DFT results

Task: estimate the r2SCAN result for Ga3AsS2 in Immm.
Answer: density of states within about 0.2 eV of the Fermi level 0.245 states/eV per atom